compound & symmetry & system & functional & remark & result \\
\hline
Co4 Nb1 Ti1 & F$\bar{4}$3m, #216 & neutral $\mathrm{Ti_{Co}}$ center, 24-atom cell, from the pure elements & DFT (PBEsol) & - & defect formation enthalpy ΔH$_{f}$ 0.01 eV \\
Ge1 Hf1 N8 Si4 & Pm, #6 & - & DFT (PBEsol) & doubtful: the cell and its end members may not have kept one structure & ΔH$_{mix}$ relative to GeSi$_{2}$N$_{4}$ (P21/m) and HfSi$_{2}$N$_{4}$ (P21/m) 33.19 meV per atom \\
O4 Ti1 V1 & - & isolated sheet & RPBE & - & electron work function 6.33 eV \\
ordered Hg$_{0.8}$Zn$_{0.2}$S & R3m, #160 & (11$\bar{2}$0)-oriented surface, 6.2 Å film & DFT (PBE) & - & valence band maximum below the vacuum level 5.72 eV \\
monoclinic NbTe$_{2}$ & - & (010)-oriented surface, 3.6 Å film & DFT (PBE) & - & mean density of states in a window of roughly ±0.2 eV centred on E$_{F}$ 0.961 states/eV per atom \\
ordered Mg$_{0.5}$Zn$_{0.5}$Se & - & slab model of the (11$\bar{2}$0) surface, about 8 Å thick ({110} on the underlying cubic axes), with Te for the outermost Se & PBE+D3 & - & theoretical VBM–CBM gap 2.21 eV \\
Zr2SnGeO8 & I-42m & - & DFT (PBEsol) & - & atomic volume 10.9 Å^3/atom \\
ordered InBr$_{0.5}$I$_{0.5}$ & Amm2, #38 & isolated sheet, 3 layers & rVV10 & - & theoretical lowest direct band-gap energy E$_{dir}$ 1.418 eV \\